Simulation summary

Within HSE06+D3(BJ), a sheet of ThBrCl [P21/m] (1 layer) is found to have a calculated bandgap energy of 0.00 eV.

Within HISS, Nb8Ni [I4/mmm, no. 139] is found to have a calculated bandgap energy of 0.00 eV.

Within PBEsol, WCoNi [C2, no. 5] is found to have a calculated bandgap energy of 0.00 eV.

Ta6Cr5Mn [Immm, no. 71] was studied in HSE06, where its calculated bandgap energy equals 0.00 eV.